{"formula": "Ru(0001) (bare) versus the hydroxylated monoclinic ZrO2(-111) surface (4.5 bridging OH groups per nm²)", "case": "initial uptake of tris(acetylacetonato)ruthenium with no inhibitor, precursor at 10 Pa", "xc": "transition-state theory on optB88-vdW//r2SCAN+rVV10 (no better than guessing on published processes)", "remark": "r2SCAN+rVV10 missed its lab check on sticking probabilities; first steps on ideal surfaces, not a film's selectivity; the limits are for a further step that takes 1 s or no time; this approach missed its lab check on selectivity; uptake on Ru(0001) may be too high; uptake on ZrO2 may be too high", "minimum log10 ratio of the uptake rate on Ru(0001) to that on ZrO2 at 150 °C": 0.1, "minimum log10 ratio of the uptake rate on Ru(0001) to that on ZrO2 at 250 °C": 1.2, "minimum log10 ratio of the uptake rate on Ru(0001) to that on ZrO2 at 350 °C": 2.5, "upper bound for the uptake rate on Ru(0001) relative to that on ZrO2, as log10, at 150 °C": 1.6, "upper bound for the uptake rate on Ru(0001) relative to that on ZrO2, as log10, at 250 °C": 2.9, "upper bound for the uptake rate on Ru(0001) relative to that on ZrO2, as log10, at 350 °C": 3.7}